Relaxed structures from a DFT study of randomly placed Ni atoms on Ta sites in Ta (Im-3m); 12.0 per 100 lattice sites

They can include metastable forms, forms that only their symmetry keeps from distorting, and reference structures, such as a clean host or a free molecule. Many lattices were held, and may come from another functional. Learned potentials proposed many of the starting structures, and made any amorphous part.

A periodic cell (24 Ni and 176 Ta atoms), relaxed in PBEsol with the lattice free:
200
Lattice="-3.2093 -6.4155 -12.9824 3.2029 -12.8283 6.4912 -14.455 -1.6108 4.8749" pbc="T T T"
Ta -4.763 -7.996 -11.366
Ta -6.424 -9.653 -9.753
Ta -6.403 -6.402 -9.763
Ta -3.164 -9.627 -9.726
Ta -3.15 -6.416 -9.743
Ni -1.445 -14.469 -8.131
Ta -4.786 -11.262 -8.127
Ta -1.525 -11.317 -8.117
Ta -8.107 -11.229 -8.119
Ta -11.292 -8.054 -8.119
Ta -14.541 -7.953 -8.122
Ta -8.078 -8.047 -8.108
Ta -4.801 -8.014 -8.102
Ta -4.763 -4.78 -8.124
Ta -3.157 -15.973 -6.569
Ta -3.145 -12.923 -6.596
Ta -6.464 -16.016 -6.522
Ta -6.438 -12.854 -6.51
Ta -9.691 -12.816 -6.537
Ta -3.111 -9.659 -6.518
Ta -16.055 -9.638 -6.523
Ta -12.889 -9.649 -6.504
Ni -9.68 -9.618 -6.515
Ta -6.387 -9.649 -6.493
Ta -3.147 -6.478 -6.538
Ta -12.898 -6.404 -6.483
Ta -9.664 -6.398 -6.505
Ta -6.416 -6.413 -6.499
Ni -12.858 -12.855 -6.338
Ta -8.195 -17.569 -4.945
Ta -4.863 -17.62 -4.922
Ta -1.559 -17.585 -4.895
Ta -14.423 -14.489 -4.88
Ta -11.197 -14.484 -4.903
Ta -8.154 -14.486 -4.907
Ta -4.792 -14.431 -4.916
Ta -1.467 -14.366 -4.943
Ta -14.445 -11.251 -4.859
Ta -1.489 -11.267 -4.912
Ta -11.263 -11.247 -4.938
Ta -8.083 -11.228 -4.919
Ta -4.755 -11.241 -4.888
Ta -14.501 -8.071 -4.856
Ta -11.28 -8.059 -4.884
Ta -8.055 -8.041 -4.9
Ta -4.753 -8.029 -4.884
Ta -1.507 -7.993 -4.905
Ta -1.603 -4.88 -4.824
Ta -8.042 -4.792 -4.846
Ta -4.788 -4.809 -4.847
Ni -3.173 -6.471 -3.412
Ta -9.694 -19.215 -3.265
Ta -6.491 -19.22 -3.259
Ta -12.831 -16.049 -3.268
Ta -6.452 -16.029 -3.296
Ta -3.157 -15.994 -3.287
Ta 0.015 -16.011 -3.259
Ta -6.436 -12.837 -3.273
Ta -3.132 -12.835 -3.295
Ni -16.053 -9.683 -3.264
Ta -3.123 -9.629 -3.26
Ta -12.883 -6.437 -3.251
Ta -9.665 -6.44 -3.253
Ta -6.406 -6.44 -3.258
Ta -12.858 -12.853 -3.24
Ta -9.684 -12.845 -3.247
Ni 0.012 -12.796 -3.244
Ta -12.902 -9.619 -3.247
Ta -9.662 -9.636 -3.232
Ta -6.394 -9.618 -3.239
Ta -16.016 -6.46 -3.158
Ta -6.382 -3.237 -3.228
Ta -3.157 -3.177 -3.189
Ni -9.679 -16.034 -3.103
Ni -14.389 -14.453 -1.75
Ta -11.359 -17.693 -1.653
Ta -14.462 -11.184 -1.66
Ta -14.376 -20.755 -1.639
Ta -14.366 -17.703 -1.646
Ta -8.112 -17.618 -1.643
Ta -4.834 -17.637 -1.64
Ta -11.275 -14.469 -1.636
Ta -8.063 -14.436 -1.618
Ta -4.788 -14.415 -1.61
Ta -1.524 -14.357 -1.586
Ta -8.057 -11.252 -1.614
Ta -11.314 -11.237 -1.638
Ta -4.745 -11.2 -1.615
Ta -1.485 -11.239 -1.598
Ta -11.294 -8.062 -1.622
Ni -14.466 -8.031 -1.649
Ta -8.01 -8.022 -1.594
Ta -4.718 -7.956 -1.608
Ta -1.645 -8 -1.615
Ta -1.674 -4.995 -1.614
Ta -4.721 -4.9 -1.616
Ta -14.484 -4.821 -1.598
Ta -11.263 -4.824 -1.622
Ta -8.022 -4.807 -1.612
Ni -1.583 -1.576 -1.613
Ni -12.889 -9.682 -0.155
Ta -12.897 -15.987 -0.008
Ta -9.713 -16.045 0.035
Ta -6.447 -16.012 -0.004
Ta -3.2 -16.008 0.022
Ta 0.002 -16.035 0.043
Ta -12.932 -12.884 -0.004
Ta -9.712 -12.812 0.043
Ta -6.43 -12.82 0.026
Ta -3.17 -12.817 0.024
Ta -9.673 -9.62 0.047
Ta -6.402 -9.608 0.032
Ta -3.173 -9.633 0.046
Ta 0.043 -9.595 0.017
Ta -12.928 -6.532 -0.041
Ta -9.705 -6.46 0.005
Ta -6.411 -6.432 0.027
Ta -9.646 -3.263 0.023
Ta -6.422 -3.237 -0.011
Ta -3.181 -3.194 -0.024
Ta -0.02 -3.211 -0.021
Ta 0.027 -6.442 0.053
Ni -12.854 -19.234 0.167
Ni 0.011 -12.782 0.175
Ni -3.195 -6.431 0.179
Ta -11.307 -17.66 1.642
Ta -8.06 -17.628 1.636
Ta -11.312 -14.389 1.644
Ta 1.582 -14.412 1.628
Ta -14.389 -11.155 1.631
Ta -11.351 -8.13 1.633
Ta -1.584 -8.039 1.639
Ta -11.296 -4.859 1.611
Ta -4.821 -4.844 1.63
Ta -1.623 -4.833 1.619
Ta -8.082 -1.612 1.598
Ta -4.83 -1.614 1.6
Ta -8.021 -14.437 1.68
Ta -4.803 -14.422 1.703
Ta -1.601 -14.385 1.674
Ta -8.069 -11.203 1.707
Ta -4.787 -11.236 1.708
Ta -1.585 -11.235 1.688
Ta -11.413 -11.13 1.651
Ta -14.353 -8.16 1.652
Ta -8.072 -7.953 1.715
Ta -4.814 -8 1.662
Ta -14.501 -4.87 1.662
Ta -8.044 -4.893 1.697
Ni -9.835 -6.455 3.087
Ni -6.3 -6.405 3.232
Ta -12.858 -3.213 3.231
Ta -9.678 -3.244 3.249
Ta -6.47 -3.228 3.237
Ni -6.448 -16.053 3.269
Ta -9.707 -16.022 3.28
Ta -12.935 -15.947 3.27
Ta -12.878 -12.839 3.309
Ta -9.703 -12.788 3.288
Ta -6.44 -12.833 3.293
Ni -3.201 -12.814 3.286
Ta 0.046 -12.801 3.311
Ta -9.72 -9.63 3.319
Ta -6.453 -9.562 3.278
Ta -3.222 -9.573 3.301
Ta 0.046 -9.558 3.328
Ta -12.886 -6.48 3.253
Ta 0.029 -6.497 3.311
Ta -3.19 -6.423 3.29
Ni -12.846 -9.627 3.447
Ta -4.854 -14.424 4.848
Ta -8.162 -7.853 4.803
Ta -8.129 -4.936 4.8
Ta -11.269 -14.395 4.905
Ta -7.987 -14.42 4.89
Ta -1.644 -14.436 4.858
Ni -11.215 -11.227 4.904
Ta -7.931 -11.172 4.944
Ta -4.89 -11.232 4.939
Ta -1.653 -11.219 4.857
Ta 1.66 -11.185 4.862
Ta -11.195 -7.966 4.854
Ta -4.928 -7.982 4.859
Ni -1.75 -8.025 4.883
Ta -11.206 -4.898 4.865
Ni -6.489 -9.441 6.321
Ta -9.634 -12.773 6.443
Ta -9.67 -16.023 6.513
Ni -6.45 -12.976 6.498
Ta -12.838 -12.803 6.508
Ta -3.261 -12.816 6.487
Ta 0.047 -12.794 6.463
Ta -12.776 -9.661 6.481
Ta -9.608 -9.605 6.48
Ta -12.838 -6.467 6.519
Ta -7.915 -11.16 8.038
Ta -8.061 -14.401 8.111
Ta -11.162 -11.241 8.143
Ta -11.238 -14.402 8.154
Ni -9.607 -12.803 9.554

A periodic cell (24 Ni and 176 Ta atoms), relaxed in PBEsol with the lattice free:
200
Lattice="-0.0073 -6.4211 -12.8942 -12.9141 -6.4145 3.2129 -6.4701 12.8428 -6.451" pbc="T T T"
Ni -8.099 4.838 -17.77
Ta -9.69 3.227 -16.2
Ta -16.133 0.042 -16.144
Ta -6.504 0.019 -16.102
Ta -3.253 -0.023 -16.096
Ta -12.935 3.227 -16.145
Ta -6.522 3.266 -16.123
Ta -6.508 6.393 -16.133
Ta -8.072 -1.669 -14.495
Ta -4.891 -1.651 -14.493
Ta -17.729 -1.597 -14.497
Ta -14.515 -1.606 -14.505
Ta -11.288 -1.599 -14.472
Ta -17.771 1.604 -14.489
Ta -14.544 1.636 -14.516
Ta -11.298 1.613 -14.523
Ta -8.099 1.644 -14.499
Ta -4.84 1.626 -14.503
Ta -11.286 4.801 -14.537
Ta -4.855 4.803 -14.485
Ta -8.104 4.83 -14.437
Ta -3.236 -6.429 -12.89
Ta -9.662 -3.297 -12.877
Ta -6.483 -3.271 -12.866
Ni -16.13 -3.223 -12.904
Ta -12.906 -3.243 -12.857
Ta -9.682 -0.059 -12.876
Ta -16.166 -0.001 -12.868
Ta -12.911 -0.001 -12.877
Ta -6.473 -0.038 -12.868
Ni -9.711 3.204 -12.892
Ta -6.435 3.204 -12.905
Ta -12.926 3.252 -12.88
Ni -6.483 6.442 -12.886
Ta -9.743 6.481 -12.93
Ta -3.28 -3.238 -12.832
Ta -3.241 -0.002 -12.842
Ta -16.165 3.249 -12.849
Ta -11.211 -8.104 -11.288
Ta -8.122 -8.055 -11.332
Ta -14.533 -8.034 -11.29
Ta -4.939 -7.986 -11.33
Ta -11.309 -4.87 -11.263
Ta -14.563 -4.817 -11.293
Ta -4.912 -4.842 -11.282
Ta -14.549 -1.625 -11.275
Ta -17.808 1.591 -11.26
Ta -14.529 1.623 -11.263
Ta -11.28 1.622 -11.287
Ta -8.106 1.588 -11.29
Ta -11.279 4.839 -11.312
Ta -8.102 4.815 -11.315
Ta -4.882 4.832 -11.288
Ta -14.503 4.884 -11.262
Ta -8.092 8.029 -11.341
Ta -8.054 -4.823 -11.244
Ta -1.668 -4.822 -11.227
Ta -11.325 -1.651 -11.208
Ta -8.061 -1.748 -11.184
Ta -4.877 -1.667 -11.209
Ta -1.644 -1.625 -11.223
Ta -4.844 1.567 -11.243
Ta -12.915 -12.82 -9.679
Ta -12.922 -6.438 -9.659
Ta -9.662 -6.424 -9.706
Ta -6.447 -6.379 -9.655
Ta -3.255 -6.415 -9.686
Ni -9.844 -3.242 -9.657
Ta -16.124 -0.001 -9.659
Ta -16.147 3.246 -9.652
Ta -9.683 3.229 -9.654
Ta -6.465 3.186 -9.682
Ta -9.716 6.422 -9.701
Ta -6.496 6.428 -9.657
Ta -6.476 9.663 -9.694
Ta -12.923 -9.637 -9.646
Ta -16.081 -3.195 -9.553
Ta -13.063 -3.228 -9.579
Ni -6.327 -3.221 -9.619
Ta -6.44 -0.071 -9.637
Ta -3.241 -0.095 -9.59
Ta -12.918 0.02 -9.642
Ta -9.668 -0.026 -9.643
Ta -12.894 3.307 -9.587
Ta -12.923 6.398 -9.637
Ni -9.681 -9.626 -9.537
Ta -3.368 -3.165 -9.486
Ni -11.176 4.845 -8.178
Ta -8.055 -7.966 -8.077
Ni -14.562 -4.981 -8.074
Ni -4.863 -4.94 -8.065
Ta -11.301 -4.81 -8.093
Ta -1.632 -4.839 -8.053
Ta -8.052 -4.709 -8.144
Ta -11.277 -1.615 -8.06
Ta -8.029 -1.648 -8.1
Ni -1.481 -1.592 -8.052
Ni -14.521 -1.427 -8.056
Ta -17.788 1.615 -8.085
Ta -11.275 1.642 -8.053
Ta -14.528 1.668 -8.055
Ta -8.126 4.841 -8.052
Ta -4.855 4.798 -8.064
Ta -17.768 4.878 -8.08
Ni -14.646 4.885 -8.081
Ta -11.313 8.005 -8.072
Ta -8.14 8.03 -8.05
Ta -4.864 8.052 -8.054
Ta -11.291 -8.028 -8.048
Ni -4.992 -1.491 -8.031
Ta -4.92 1.518 -8.008
Ta -8.089 1.596 -8.025
Ta -6.366 -3.159 -6.656
Ta -3.303 -3.133 -6.553
Ta -12.955 -6.426 -6.467
Ta -16.089 -3.237 -6.519
Ta -12.991 -3.199 -6.548
Ta -9.645 -3.181 -6.473
Ta -0.026 -3.17 -6.455
Ta -3.276 -0.097 -6.549
Ta -16.145 0.019 -6.477
Ni -6.559 -0.017 -6.456
Ta -12.908 0.058 -6.45
Ta -3.262 3.159 -6.478
Ta -16.126 3.256 -6.486
Ta -12.869 3.328 -6.505
Ta -12.813 6.289 -6.549
Ta -16.115 6.478 -6.502
Ta -9.731 9.68 -6.473
Ta -12.959 -9.627 -6.411
Ta -9.655 -6.352 -6.434
Ta -6.454 -6.336 -6.437
Ta -9.634 -0.037 -6.401
Ta -6.534 3.227 -6.43
Ta -9.79 3.354 -6.419
Ni -9.697 6.448 -6.448
Ta -6.484 6.442 -6.419
Ta -6.505 9.672 -6.419
Ta -14.551 -4.843 -4.884
Ta -11.306 -4.787 -4.919
Ta -4.878 -4.751 -4.858
Ni -8.045 -1.687 -4.906
Ta -14.526 -1.588 -4.875
Ta -11.277 -1.638 -4.879
Ta -4.989 -1.593 -4.907
Ta -1.656 -1.583 -4.897
Ta -14.509 1.645 -4.851
Ta -17.76 4.886 -4.856
Ta -14.496 4.88 -4.875
Ta -11.312 8.014 -4.888
Ta -8.113 7.998 -4.85
Ta -14.571 8.1 -4.917
Ta -11.28 -7.994 -4.837
Ta -8.02 -4.601 -4.767
Ta -11.251 1.602 -4.835
Ta -8.021 1.618 -4.835
Ta -4.924 1.562 -4.831
Ta -8.123 4.828 -4.833
Ta -4.9 4.795 -4.812
Ta -4.836 8.061 -4.81
Ni -11.311 4.827 -4.735
Ni -9.766 -3.199 -3.377
Ta -12.88 -6.358 -3.271
Ta -12.886 -3.187 -3.291
Ta -3.264 -3.205 -3.264
Ta -9.647 -0.097 -3.264
Ta -6.537 -0.106 -3.298
Ta -3.3 -0.003 -3.26
Ta -16.133 3.224 -3.253
Ta -12.876 3.24 -3.265
Ta -12.904 6.446 -3.278
Ta -9.656 -6.351 -3.232
Ni -6.315 -3.202 -3.224
Ta -16.136 0.006 -3.238
Ta -12.857 -0.023 -3.224
Ta -9.686 3.191 -3.22
Ni -6.498 3.183 -3.208
Ta -3.248 3.176 -3.228
Ta -9.716 6.404 -3.238
Ta -8.168 -1.808 -1.811
Ta -8.052 -4.735 -1.672
Ta -11.157 -4.633 -1.657
Ni -11.278 -1.607 -1.662
Ta -14.521 -4.797 -1.648
Ta -14.551 -1.625 -1.622
Ta -4.942 -1.57 -1.628
Ta -1.656 -1.595 -1.634
Ta -8.045 1.463 -1.612
Ta -14.524 1.612 -1.618
Ta -11.26 1.566 -1.598
Ta -4.928 1.579 -1.631
Ta -1.63 1.609 -1.608
Ta -6.497 -3.219 -0.076
Ta -9.703 -0.134 -0.063
Ta -12.893 -6.349 -0.033
Ta -12.835 -3.17 -0.05
Ni -9.639 -3.205 -0.021
Ni -6.536 -0.067 -0.041
Ta -12.891 -0.045 -0.027
Ta -11.218 -4.731 1.603

A periodic cell (24 Ni and 176 Ta atoms), relaxed in PBEsol with the lattice free:
200
Lattice="-0.0046 -6.4446 12.8914 -0.0035 -12.9295 -6.4656 16.054 0.0057 -0.0028" pbc="T T T"
Ta 14.549 -11.308 -4.976
Ta 1.559 -11.381 -4.924
Ta 4.738 -11.33 -4.896
Ni 8.036 -11.294 -4.888
Ta 11.328 -11.255 -4.923
Ta 6.446 -12.909 -3.284
Ta 9.629 -12.895 -3.253
Ta 12.871 -12.89 -3.268
Ta 3.186 -9.715 -3.312
Ta 6.431 -9.72 -3.275
Ta 9.637 -9.719 -3.32
Ta 12.86 -9.704 -3.261
Ta 16.032 -9.697 -3.298
Ni -0.005 -12.911 -3.195
Ta 3.176 -12.933 -3.245
Ta 1.584 -8.096 -1.673
Ta 14.449 -8.093 -1.661
Ta 1.64 -4.834 -1.656
Ta 11.263 -4.83 -1.659
Ta 14.487 -4.833 -1.651
Ta 11.252 -14.556 -1.581
Ta 1.547 -14.497 -1.617
Ta 4.81 -14.542 -1.627
Ta 8.04 -14.549 -1.639
Ta 14.428 -14.538 -1.582
Ta 1.568 -11.322 -1.639
Ta 4.796 -11.313 -1.649
Ta 8.041 -11.315 -1.605
Ta 11.261 -11.324 -1.614
Ta 14.465 -11.32 -1.616
Ta 4.81 -8.082 -1.637
Ta 8.045 -8.103 -1.639
Ta 11.254 -8.084 -1.649
Ta 4.777 -4.831 -1.644
Ta 8.022 -4.826 -1.65
Ta 3.131 -3.19 -0.07
Ta 3.218 -16.161 0.047
Ta 6.46 -16.125 0.031
Ni 12.806 -16.126 -0.017
Ta 16.013 -16.15 0.016
Ta 9.638 -12.988 0.042
Ta 3.198 -12.919 0.02
Ta 6.425 -12.938 -0.001
Ta 12.828 -12.936 0.013
Ta 3.179 -9.703 0.027
Ta 6.427 -9.724 0.001
Ta 9.679 -9.732 0.024
Ta 3.183 -6.457 -0.002
Ta 6.428 -6.468 0
Ta 9.686 -6.462 0.027
Ta 12.882 -6.497 0.01
Ta 16.016 -6.478 0.028
Ta 0.006 -3.203 -0.028
Ta 6.384 -3.177 -0.036
Ta 9.654 -3.166 -0.039
Ta 12.89 -3.211 -0.03
Ta 9.664 -16.188 0.081
Ta 16.016 -12.92 0.074
Ta 12.869 -9.665 0.063
Ta 16.002 -9.673 0.06
Ni 8.034 -14.542 1.499
Ta 4.74 -1.562 1.544
Ta 4.856 -14.568 1.635
Ta 1.57 -11.322 1.647
Ni 14.46 -8.093 1.623
Ta 8.05 -4.855 1.616
Ta 1.567 -4.82 1.612
Ta 4.806 -4.83 1.605
Ta 11.267 -4.84 1.632
Ta 1.592 -1.559 1.589
Ta 8.022 -1.592 1.563
Ta 11.287 -1.564 1.588
Ta 14.551 -1.52 1.599
Ta 11.289 -14.562 1.658
Ta 14.412 -14.589 1.656
Ta 1.551 -14.546 1.652
Ta 8.045 -11.356 1.677
Ta 11.296 -11.359 1.7
Ta 14.429 -11.376 1.688
Ta 4.808 -11.34 1.664
Ta 1.58 -8.069 1.651
Ta 4.814 -8.099 1.65
Ta 8.052 -8.083 1.66
Ta 11.308 -8.036 1.677
Ta 14.4 -4.867 1.66
Ni 6.402 -16.154 3.2
Ta 3.186 -16.122 3.244
Ni 15.988 -16.129 3.18
Ta 9.523 -16.006 3.191
Ni 12.839 -12.981 3.214
Ta 3.206 -12.946 3.247
Ta 12.883 -9.58 3.227
Ta 16.031 -6.509 3.225
Ni 12.85 -6.424 3.24
Ta 3.178 -3.213 3.231
Ta 6.429 -3.206 3.217
Ta 12.856 -3.187 3.224
Ta 16.009 -3.233 3.221
Ta 12.849 -16.063 3.267
Ta 6.498 -13.076 3.251
Ta 9.566 -12.992 3.275
Ta 15.974 -13.009 3.316
Ta 0.037 -9.687 3.316
Ta 3.105 -9.704 3.323
Ta 6.415 -9.739 3.273
Ta 9.702 -9.724 3.287
Ta 3.174 -6.455 3.255
Ta 6.407 -6.467 3.27
Ta 9.696 -6.498 3.28
Ta 9.672 -3.223 3.252
Ta 8.006 -17.683 4.744
Ta 11.199 -17.682 4.733
Ta 14.451 -17.646 4.734
Ni 1.602 -11.453 4.687
Ta 4.774 -17.749 4.834
Ni 1.55 -17.563 4.767
Ta 4.807 -14.561 4.824
Ta 1.588 -14.525 4.793
Ta 11.248 -14.535 4.832
Ni 14.476 -14.53 4.808
Ta 11.284 -11.412 4.804
Ta 14.457 -11.307 4.789
Ni 11.262 -8.061 4.84
Ta 14.414 -8.008 4.769
Ta 11.324 -4.841 4.827
Ni 8.013 -14.531 4.938
Ta 4.756 -11.39 4.877
Ta 8.071 -11.377 4.888
Ta 4.745 -8.106 4.883
Ta 8.033 -8.081 4.87
Ni 1.573 -7.907 4.877
Ta 1.55 -4.803 4.878
Ta 4.8 -4.849 4.884
Ta 8.088 -4.839 4.908
Ta 14.398 -4.829 4.856
Ta 12.888 -19.319 6.349
Ta 16.026 -16.076 6.292
Ta 12.966 -12.982 6.306
Ta 6.43 -19.3 6.39
Ta 9.645 -19.286 6.427
Ta 3.152 -16.177 6.359
Ta 9.566 -16.15 6.359
Ta 6.416 -16.139 6.424
Ni 12.847 -16.145 6.356
Ta 6.422 -12.953 6.417
Ni 9.662 -12.914 6.436
Ta 0.192 -12.794 6.429
Ta 2.989 -9.833 6.383
Ta 0.086 -9.675 6.376
Ta 12.876 -9.671 6.358
Ta 9.682 -9.614 6.406
Ta 12.768 -6.459 6.436
Ni 3.192 -12.908 6.457
Ta 6.334 -9.74 6.471
Ta 3.153 -6.482 6.5
Ta 6.425 -6.448 6.508
Ta 9.711 -6.404 6.486
Ta 16 -6.437 6.456
Ta 11.26 -14.546 7.92
Ta 14.449 -14.546 7.926
Ta 11.22 -11.336 7.944
Ta 1.594 -14.541 7.963
Ta 4.783 -14.511 7.983
Ta 8.043 -14.501 7.989
Ta 8.025 -11.294 8.016
Ta 14.491 -11.306 7.967
Ta 14.465 -8.039 8.007
Ta 14.354 -4.738 8.045
Ni 1.59 -11.27 8.144
Ta 4.668 -11.284 8.058
Ta 1.643 -8.106 8.11
Ta 4.721 -8.097 8.095
Ta 8.02 -8.047 8.069
Ta 11.244 -8.028 8.056
Ta 4.811 -4.828 8.147
Ta 8.043 -4.823 8.129
Ni 11.249 -4.771 8.091
Ta 1.547 -4.802 8.157
Ta 0.001 -12.896 9.602
Ta 3.141 -12.883 9.605
Ta 6.381 -12.916 9.609
Ta 9.642 -12.948 9.626
Ta 12.868 -12.921 9.572
Ta 0.09 -9.695 9.613
Ta 9.65 -9.677 9.6
Ta 12.865 -9.649 9.596
Ta 12.835 -6.356 9.607
Ni 3.233 -9.694 9.654
Ta 6.389 -9.672 9.65
Ta 0.014 -6.433 9.668
Ta 6.352 -6.429 9.693
Ni 9.609 -6.417 9.655
Ta 3.04 -6.439 9.834
Ni 1.571 -8.213 11.212
Ta 4.702 -8.056 11.246
Ta 8.043 -7.975 11.227
Ta 11.245 -7.991 11.237
Ta 14.483 -8.027 11.238
Ta 0.2 -6.412 12.626
Ni 3.189 -6.463 12.831
